Calculated properties

[r2SCAN] MnCoAs2 (Pnnm): average volume per atom = 15.5 A^3/atom
[r2SCAN] Hf3Ni2Pd2As4 (Pm): Fermi-level density of states g(EF) in the presence of SOC = 0.10 per eV per atom
[r2SCAN] potassium strontium orthovanadate (KSrVO4) (P2_12_12_1): K0 = 64 GPa
[r2SCAN] PdAgGa3 (C2/m): Vzz(Pd) = -2.14 ×10²¹ V/m², EFG asymmetry parameter η at the Pd site = 0.17, magnitude of the Pd quadrupole coupling constant = 34.2 MHz, max. NQR freq. (Pd) = 10.2 MHz, Vzz(Ag) = -6.72 ×10²¹ V/m², EFG asymmetry parameter η at the Ag site = 0.71
[r2SCAN] Hf2ZrCo2Si3 (Cmcm): Curie–Weiss θ = 189 K
[r2SCAN] Ba2AgAu4Ga3 (P-4m2): free-carrier plasma energy without interband screening = 4.31 eV, minimum unscreened plasma energy over polarizations = 3.57 eV, energy of the lowest plasmon mode = 9.42 eV, plasmonic quality factor −ε1/ε2 at 633 nm = 0.51, solar absorptance αs (opaque) = 34 %, daylight transmission at 10 nm thickness = 28 %
[r2SCAN] Ca6SbO8 (Fm-3m): K0 = 104 GPa
[r2SCAN] Ba4SrAl5Sn (P-6m2): Vzz(Sr) = -1.60 ×10²¹ V/m², EFG asymmetry parameter η at the Sr site = 0.00, magnitude of the Sr quadrupole coupling constant = 11.8 MHz, max. NQR freq. (Sr) = 1.96 MHz
[r2SCAN] lithium osmate (LiOsO3) (R-3c): shear modulus of elasticity = 101 GPa, tensile modulus = 256 GPa, Poisson's ratio σ = 0.27, mass density = 8.25 g/cc, bulk modulus of elasticity = 187 GPa, A^U = 1.2
[r2SCAN] Mg3IrAl3Si2 (P-62m), 193Ir Mössbauer spectrum: isomer shift at Ir nuclei with respect to a metallic Ir absorber = 1.02 mm/s
[r2SCAN] Sc5Pd2Al4 (Pbam): Sc 3d contribution to N(EF) in states per eV per Sc atom = 0.84, Pd 4d contribution to N(EF) in states per eV per Pd atom = 0.11, Al 3p contribution to N(EF) in states per eV per Al atom = 0.32
[r2SCAN] copper iron diselenide (CuFeSe2) (P-42m): Vzz(Fe) = 2.33 ×10²¹ V/m², EFG asymmetry parameter η at the Fe site = 0.19, Vzz(Se) = 5.16 ×10²¹ V/m², EFG asymmetry parameter η at the Se site = 0.74